We ran LAK ΔSCF on r2SCAN geometries on an In atom (with a share of the trapped electrons; neighbours O at 2.14, 2.20, 2.26, 2.26 and 2.40 Å; nearest metal Zn at 2.85 Å; 2.25 Å from the defect) at an O vacancy (charge 0; the missing O was bonded to 2 In, 1 Ga and 1 Zn; nearest metals Zn at 1.4 Å, In at 2.3 Å, In at 2.4 Å, Ga at 2.4 Å and Zn at 3.5 Å) in a-In–Ga–Zn–O with cation ratio In:Ga:Zn = 2:1:1 (remark: not checked against measurements; a learned potential made the glass; it may ionize in a larger cell) and found that its In 3d core-level shift (CLS) from the mean In binding energy in the pristine film is -0.93 eV.
When the gas-phase dissociative electron attachment e⁻ + RhCp(CNMe) → RhCp + CNMe⁻ (as loosely held pieces) (CNMe: methyl isocyanide) is calculated with ωB97M-V//ωB97X-D3(BJ) (remark: not checked against measurements; a ground state's spin is unsure), the thermodynamic energy threshold E_thr at 0 K is 1.90 eV.
When the decomposition of surface-bound SiH₃N(CH₃)₂ to surface-bound SiH₂N(CH₃)₂ and hydrogen adatom on W(110) is calculated with harmonic transition-state theory on rev-vdW-DF2 (remark: this method missed its lab check on barriers; it probably has a faster way to split), the log10(k_1/s⁻¹), forward step, T = 200 °C is 12.6, the log10(k_1/s⁻¹), forward step, T = 300 °C is 12.7, the log10(k_1/s⁻¹), forward step, T = 400 °C is 12.8, the log10 of the reverse reaction rate per site in s⁻¹ at unit coverages and 300 °C is 10.1 and the reactive sticking coefficient at 300 °C (log10) is 0.0.
We ran optB88-vdW on rev-vdW-DF2 geometries on an ordered monolayer of the thiol C4H10S (R-SH → RS* + H*, R = butyl, H* on a surface anion) on clean monoclinic HfO₂(-111) (molecular coverage 2.29 nm⁻², 1 per periodic cell) (remark: this kind of calculation missed its lab check; such changes were mostly too negative) and found that its work function shift ΔΦ on coating (vacuum-level step, excluding band bending) is -0.78 eV.
We ran one-shot HSE06 on r2SCAN+rVV10 orbitals and geometries on a slab model of the tetragonal Hf₀.₅Zr₀.₅O₂ (100) surface (P42/nmc, free-standing, 8 cation layers) (indices based on a 3.6 × 3.6 × 5.2 Å unit cell, alternating Hf/Zr layers, 1 NH substituted for O per 37 Å² on each side) (remark: not checked against measurements) and found that its polymorph energy of the bulk from which the slab was cut, measured from the monoclinic (P21/c) bulk is 125.5 meV per cation.
We ran rev-vdW-DF2//r2SCAN+rVV10 on the reaction WCl5 → WCl4* + Cl* on amorphous SiO₂ film surface with an areal OH density of 4.1/nm² (1.45 nm² of surface per supercell) (remark: r2SCAN+rVV10 missed its lab check on barriers; one patch of a glass that a learned potential made; the slab has a lower form) and found that its transition-state energy relative to the adsorbed state is 2.92 eV and its transition-state energy relative to the separated reactants is 1.94 eV.
We ran r2SCAN on an Mo atom dissolved interstitially in amorphous Pd₈₀Si₂₀ (initial guess: largest voids, structure relaxed, mean across sites) (remark: not checked against measurements; a learned potential made the glass; the electronic state varies in some hops) and found that its dissolution energy at the saddle point of the lowest-barrier hop, relative to bulk Mo is 2.45 eV.
We ran a mean-field microkinetic model on optB88-vdW//rev-vdW-DF2 (worse than guessing on published processes) on thermal atomic layer deposition of Ni₂Si on the Ni-terminated (100) surface of δ-Ni₂Si (lattice parameters b < a < c) by sequential exposure to Ni(PF₃)₄ and SiH₃Cl (doses: 10 Pa for 2 s then 100 Pa for 10 s, with 5 s purges) (remark: this model missed its lab check; growth from the precursor alone may be false; saturation is unsure, as dense layers rebuild the surface; unlimited, CVD-like growth from an endless supply of gas, off the film's composition, with solid SiP favoured; not yet steady) and found that its net Ni gain per ALD cycle at a substrate temperature of 200 °C is 0.65 atoms/nm² and its net Si gain per ALD cycle at a substrate temperature of 200 °C is 1.3 atoms/nm².